AgAuCd<sub>4</sub>Ga<sub>2</sub>O<sub>8</sub> (space group C2) was studied in PBEsol (remark: doubtful: the cell and its end members may not have kept one structure), where its mixing enthalpy with respect to Aem2 AgCd<sub>2</sub>GaO<sub>4</sub> and Aem2 AuCd<sub>2</sub>GaO<sub>4</sub> equals -0.448 meV atom⁻¹.